Computed values

Crystal	Symmetry	Case	Method	Remark	Result	measured
(001) SnS surface	P4/nmm	d_slab = 11.5 Å	MVS	-	ionization energy 4.7 eV	SnS (Pnma): ionisation energy 4.71 eV (single crystal, 300 K, XPS)
SrCa11	P4/mmm	Y incorporated on the Ca sublattice (YCa) (site 3 of 5), substitution level 1/22	PET-OMAD-S (machine-learned potential)	-	substitution energy 0.4 eV	-
Ta2Ge	Pnma	(100) surface, 10.2 Å film	HSEsol	doubtful: it includes the strain energy of another functional's geometry	surface energy 3.4 J/m²	-
TaW6	-	film, in (10-10) orientation,, slab thickness ca. 10 Å, Miller indices {541} in the underlying cubic lattice, Re substitution at the outermost W positions	HISS	-	density of states within about 0.2 eV of the Fermi level 0.386 states/eV per atom	-
(101) AgCu9 surface	P4/mmm	d_slab = 7.7 Å	EAM (force field)	-	surface energy 1.4 J/m²	-
chalcopyrite CdSnP2	I-42d	F incorporated on the P sublattice (FP), substitution level 1/16	GGA-PBEsol	-	substitution energy -1.9 eV	-
Sc2RhGa8	Cmmm	neutral Ga-site vacancy (VGa) (site 3 of 3), 33-atom cell, chemical potentials of the pure elements	GGA-PBEsol	-	formation energy 1.4 eV	-
PuOsB2	Pnma	W incorporated on the Pu sublattice (WPu), substitution level 1/8	r²SCAN	doubtful: it includes the strain energy of another functional's geometry	substitution energy 2.7 eV	-
ordered MoSSe0.5Te0.5	Pm	ultrathin sheet, layer count 1	DFT-LDA	doubtful	ionization energy 5.4 eV	-
LaPd6Si4	P-6m2	Ga incorporated on the Si sublattice (GaSi) (9-fold site), substitution level 1/12	r²SCAN	-	density of states within about 0.4 eV of the Fermi level 0.406 states/eV per atom	-
Hf2CoAl8	P4/mmm	neutral Al vacancy (site 1 of 3), 33-atom cell, from the pure elements	r²SCAN	-	formation energy 1.3 eV	-
RbCuMnTeS	C222_1	-	HSE	not the ground state	calculated band gap 2.1 eV	-
Zr2CoRuSi2	C2/m	-	BEEF-vdW	-	calculated band gap 0.0 eV	-
MnNiCd6	P4/mmm	-	PET-OMat-S (machine-learned potential)	-	formation energy 0.1 eV per atom	-
BaIrIn2	R3m	-	r2SCAN+SOC	-	density of states within about 0.2 eV of the Fermi level 0.545 states/eV per atom; mean Fermi velocity 4.205 10⁵ m/s	-
(001) VNbO4 surface	I4_1/a	d_slab = 10.1 Å	WC	-	work function 4.5 eV	-
Pd2In3	P4/mbm	(100) surface, 3.6 Å film	HSE	-	work function 4.2 eV	-
TiS	P63/mmc	F substituting for S, 1 in 18	HSE	-	density of states within about 0.4 eV of the Fermi level 0.408 states/eV per atom	-
LaRh2CoB	P4/mmm	neutral Rh-site vacancy (VRh), 30-atom cell, chemical potentials of the pure elements	GGA-PBEsol	-	formation energy 1.0 eV	-
Ir3Rh2	I4/mmm	neutral Ir-site vacancy (VIr) (next to 8 Ir and 4 Rh), supercell of 25 atoms, under rhodium-rich conditions	r²SCAN	-	formation energy 1.6 eV	-
(001) Y5AuTe4 surface	I4/m	d_slab = 9.1 Å	r2SCAN+SOC	doubtful: it includes the strain energy of another functional's geometry	surface energy 0.6 J/m²	-
(100) Au6Cu3Ga2 surface	P-1	d_slab = 13.7 Å	r²SCAN	doubtful: the cells may differ in a second way, such as a distortion that only some of them made, so their differences needn't come from the stated change	density of states within about 0.2 eV of the Fermi level 0.320 states/eV per atom	-
K2H2MnOF5	P21/m	neutral O vacancy, 44-atom cell	GGA-PBEsol	not the ground state	mean outward shift of the defect site's first shell of neighbours -0.583 Å; largest shift of a host atom 0.617 Å	-
La2Pt4GeSi3	P-4m2	neutral N interstitial, 30-atom cell	r²SCAN	-	density of states within about 0.4 eV of the Fermi level 0.386 states/eV per atom	-